Computed values

With DFT (r2SCAN), we obtain for Zn replacing Mn (Zn(Mn)) in Heusler Co2MnGa (Fm-3m) (1/8 substitution) a density of states within about 0.4 eV of the Fermi level of 0.770 states/eV per atom, a spin polarisation near the Fermi level of -12.79 % and a largest spin moment on one atom of 3.183 μB.
Calculations on Ta replacing Mo (Ta(Mo)) in Ti2WMoC3 (P1) (1/4 substitution) with rev-vdW-DF2 (remark: doubtful: it includes the strain energy of another functional's geometry) yield a substitution energy of -0.62 eV.
With TM, we obtain for TaTi2Si3(100) surface (P2/m) (d_slab = 5.6 Å) a density of states within about 0.2 eV of the Fermi level of 0.853 states/eV per atom.
With DFT (r2SCAN), we obtain for neutral Sb on the Rh site (Sb(Rh)) (4-fold site) in La2MnRh3Sb4 (P-4m2) (30-atom host supercell) a density of states within about 0.4 eV of the Fermi level of 0.420 states/eV per atom, a spin polarisation near the Fermi level of -13.06 %, a net spin moment of the cell of 11.72 μB and a largest spin moment on one atom of 4.120 μB.
Calculations on In replacing Sb (In(Sb)) in Hf6IrSb2 (P31m) (1/6 substitution) with DFT-PBEsol yield a density of states within about 0.4 eV of the Fermi level of 0.699 states/eV per atom.
Calculations on Lu replacing Sc (Lu(Sc)) in ScNi2Cu4 (I4/mmm) (1/4 substitution) with WC yield a density of states within about 0.4 eV of the Fermi level of 0.665 states/eV per atom.
With hybrid DFT (HSE06), we obtain for YIrSi3(100) surface (I4mm) (d_slab = 8.3 Å) a density of states within about 0.2 eV of the Fermi level of 0.322 states/eV per atom.
Calculations on Nb substituting for Al in Heusler TiCo2Al (Fm-3m) (1 in 8) with DFT (r2SCAN) yield a substitution energy of 1.57 eV.